| Compound | Space group | Case | Theory | Remark | Surface energy σ [J m-2] |
|---|---|---|---|---|---|
| Heusler VCo2Sn(110) surface | - | 4.3 Å slab | PW91 | - | 1.26 |
| NiSi2 | Fm-3m | (111) surface, 15.7 Å film | r²SCAN | doubtful: it includes the strain energy of another functional's geometry | 1.13 |